First-principles data

derived from HSE06, and from the study of a defect (r²SCAN+rVV10, against HSE06's band edges, with one trapped carrier's self-interaction removed) run on Cd2Zn2PSe2I (Pc, No. 7), Li at the Zn position finished: energy separation between the dopant's acceptor level and the closer band edge = 0.78 eV
DD-r²SCANH with spin-orbit coupling run on Cs2BaCaH6 (Fm-3m) finished: excess of the smallest direct bandgap over the fundamental bandgap at the DD-r2SCANH level = 0.00 eV